Computed values

When fluorine at an interstitial site in monoclinic HfO2 (P21/c, No. 14) (spin magnetic moments of 2 and 1 μB in charge states +1 and 0, respectively, metastable in charge state 0) is calculated with HSE06 hybrid DFT (remark: the same atoms are lower as another defect; such values missed their lab check), the effective harmonic phonon energy of the q = +1 potential energy curve in the +1/0 configuration coordinate diagram is 27 meV, the energy released on relaxing charge state 0 from the equilibrium geometry of charge state +1 to its own is 1.53 eV, the S (q = 0, from the q = +1 geometry) is 46, the effective harmonic phonon energy of the q = 0 potential energy curve in the +1/0 configuration coordinate diagram is 29 meV and the PL band width W(0 K) for electron capture by the +1 state is 0.53 eV.